First-principles data

* HgCd$_2$SSe$_2$ (Cm): PET-OMat-S+D3(BJ) (machine-learned potential) (remark: without LO-TO splitting) highest Γ-point phonon frequency 262 1/cm
* Ta$_2$CoNiSi$_2$ (R$\bar{3}$m): AM05 N(E) within ~0.2 eV of E$_F$ 0.880 states/eV per atom